DFT results

With hybrid DFT (HSE06), we obtain for NiWP2 (P63/mmc) a theoretical bandgap of 0.00 eV.
With rVV10, we obtain for In1 Ir7 (#225) a theoretical bandgap of 0.00 eV.
Calculations on ordered Mg$_{0.2}$Hg$_{0.8}$S$_{0.2}$Te$_{0.8}$ (#44) with hybrid DFT (HSE06) yield a theoretical bandgap of 0.31 eV.
With HSE12s, we obtain for F6 Ga1 V1 (#148) a theoretical bandgap of 4.98 eV.